{"compound": "UNi2P2 (uranium nickel phosphide)", "space_group": "I4/mmm", "system": "(100) facet, thickness t = 7.4 Å", "method": "DFT (PBEsol)", "average DOS within approximately ±0.2 eV of the Fermi level [states/eV per atom]": 1.419, "spin polarization P close to the Fermi level [%]": 50.74, "maximum site-projected spin moment [μB]": 2.112}
{"compound": "PdTe (palladium telluride)", "space_group": "R3m", "method": "r2SCAN meta-GGA", "average DOS within approximately ±0.2 eV of the Fermi level [states/eV per atom]": 0.427}
{"compound": "intermetallic ZrAgAl", "system": "thin (100)-oriented layer, thickness ~11 Å, Pd replacing the outermost Ag atoms", "method": "mBEEF", "average DOS within approximately ±0.2 eV of the Fermi level [states/eV per atom]": 0.671}
{"compound": "Sr3Mg2Al4", "space_group": "C2/m", "system": "(010) surface, 7.2 Å film", "method": "vdW-DF3-opt1", "average DOS within approximately ±0.2 eV of the Fermi level [states/eV per atom]": 0.669}
{"compound": "intermetallic Mg4IrCu(110) slab", "space_group": "P4/mmm", "system": "thickness t = 9.1 Å", "method": "HSE03", "average DOS within approximately ±0.2 eV of the Fermi level [states/eV per atom]": 0.394}
{"compound": "intermetallic YScPd2Ga2(11-20) slab", "space_group": "P-3m1", "system": "thickness t = 8.8 Å", "method": "WC", "average DOS within approximately ±0.2 eV of the Fermi level [states/eV per atom]": 0.836}
{"compound": "intermetallic ScPtAgIn(110) slab", "space_group": "F-43m", "system": "thickness t = 9.3 Å", "method": "r2SCAN meta-GGA", "remark": "doubtful", "average DOS within approximately ±0.2 eV of the Fermi level [states/eV per atom]": 0.503}
{"compound": "Cs2TaBr2I4", "space_group": "C2/m", "system": "(110) surface, 6.4 Å film", "method": "DFT (PBEsol)", "average DOS within approximately ±0.2 eV of the Fermi level [states/eV per atom]": 1.123}
{"compound": "WRu2Si (tungsten ruthenium silicide)", "space_group": "P4/mmm", "system": "(110) facet, thickness t = 8.1 Å", "method": "HSE06 hybrid DFT", "average DOS within approximately ±0.2 eV of the Fermi level [states/eV per atom]": 0.416}
{"compound": "Ni5Ge", "space_group": "Cmmm", "method": "HISS", "remark": "doubtful: the cells may be in different spin or electronic states, so their differences needn't come from the stated change", "average DOS within approximately ±0.2 eV of the Fermi level [states/eV per atom]": 0.243, "spin polarization P close to the Fermi level [%]": -0.30, "maximum site-projected spin moment [μB]": 0.890}
{"compound": "intermetallic TiNbMoZn(110) slab", "space_group": "P4mm", "system": "thickness t = 6.9 Å", "method": "DFT-LDA", "average DOS within approximately ±0.2 eV of the Fermi level [states/eV per atom]": 0.982}
{"compound": "PbTe2", "space_group": "I4/mcm", "system": "(100) surface, 3.4 Å film", "method": "DFT (PBEsol)", "average DOS within approximately ±0.2 eV of the Fermi level [states/eV per atom]": 0.866}